Simulation summary

SevenNet-l3i5 (machine-learned potential) run on O8P2SnSr (#12) finished: lowest Γ-point phonon frequency excluding acoustic modes (imaginary reported as negative) = -28.63 cm-1
PBEsol run on CrNb2Ti (#123), at the lattice parameters of TiV2Cr finished: lowest Γ-point phonon frequency excluding acoustic modes (imaginary reported as negative) = 141.5 cm-1
LDA run on Al3NiRu2 (#65) finished: lowest Γ-point phonon frequency excluding acoustic modes (imaginary reported as negative) = 148.0 cm-1
r2SCAN run on BCd2ClN2 (#15) finished: lowest Γ-point phonon frequency excluding acoustic modes (imaginary reported as negative) = 38.97 cm-1, average electronic part of the relative permittivity = 4.037, directionally averaged long-wavelength refractive index = 2.009